Computed values

## La2PdCu [Fm-3m]
r2SCAN+SOC results
calculated band gap: 0.0 eV